Calculated properties

Hf3TiNb2N6 [C2/m] | TPSS | calculated band gap: 0.00 eV